formula, space group, functional, r2SCAN superconducting transition temperature from isotropic Eliashberg theory [K], expt.
In₂Zr₅N₃, R3̄m, isotropic Eliashberg theory in r2SCAN, 1.5, -
Nd₄Pd₃Ga, Pmm2, isotropic Eliashberg theory in r2SCAN, 0.9, -
Sc₃CO₂, Immm, isotropic Eliashberg theory in r2SCAN, 0.0, -
InSnTe₂, R3̄m, isotropic Eliashberg theory in r2SCAN, 5.0, -
Sc2Ni12P7, P-6, isotropic Eliashberg theory in r2SCAN, 0.2, -
WNiB₂, Pnma, isotropic Eliashberg theory in r2SCAN, 0.0, -
HfCuSiAs, P4/nmm, isotropic Eliashberg theory in r2SCAN, 0.0, -
LiSc2O3, Cmmm, isotropic Eliashberg theory in r2SCAN, 1.9, -
Ba₂N, R3̄m, isotropic Eliashberg theory in r2SCAN, 0.2, -
Sc₄NbN₅, I4/m, isotropic Eliashberg theory in r2SCAN, 6.2, -
Sc8C2N3, C2/m, isotropic Eliashberg theory in r2SCAN, 0.0, -
LuMgPb, I4/mmm, isotropic Eliashberg theory in r2SCAN, 0.0, -
Hf2Ge, I4/mcm, isotropic Eliashberg theory in r2SCAN, 0.0, -
NiPd₂Te₂, Ibam, isotropic Eliashberg theory in r2SCAN, 0.1, -
HfZr₃O, C2/m, isotropic Eliashberg theory in r2SCAN, 0.0, -
hexagonal WC, P6̄m2, isotropic Eliashberg theory in r2SCAN, 0.0, "WC (cubic, Fm-3m): superconducting temperature 10 K (rapidly cooled from melt)"